[RPBE on rescaled r2SCAN geometries] Ta5N6 in No. 193, F_i diffusion (remark: not checked against measurements; the real crystal is probably full of vacancies, unlike this ideal one): migration barrier for diffusion along [001] (without zero-point energy) = 2.25 eV, migration barrier for diffusion along [001] (with zero-point energy from r2SCAN) = 2.27 eV
[PBEsol on rescaled r2SCAN geometries] ZrSi2 in No. 63, C_i diffusion (remark: not checked against measurements; one hop wasn't confirmed by a DFT saddle, so a barrier may be higher): migration barrier for diffusion along [001] (without zero-point energy) = 1.19 eV, migration barrier for diffusion along [001] (with zero-point energy from r2SCAN) = 1.15 eV
[RPBE on rescaled r2SCAN geometries] TiSi2 in No. 63, C_i diffusion (remark: not checked against measurements): migration barrier for diffusion along [001] (without zero-point energy) = 1.58 eV, migration barrier for diffusion along [001] (with zero-point energy from r2SCAN) = 1.54 eV
[PBEsol on rescaled r2SCAN geometries] IrO2 in No. 136, B_i diffusion (remark: not checked against measurements): migration barrier for diffusion along [001] (without zero-point energy) = 1.47 eV, migration barrier for diffusion along [001] (with zero-point energy from r2SCAN) = 1.44 eV
[RPBE on rescaled r2SCAN geometries] TaN in P-62m, Ar migration by the interstitial mechanism, on the way Ar takes a site of N and pushes that atom out (remark: not checked against measurements; the small cell strains the interstitial, raising its energy; the small cell strains the saddle, raising its energy; a lower path may have been missed): migration barrier for diffusion along [001] (without zero-point energy) = 2.88 eV, migration barrier for diffusion along [001] (with zero-point energy from r2SCAN) = 2.85 eV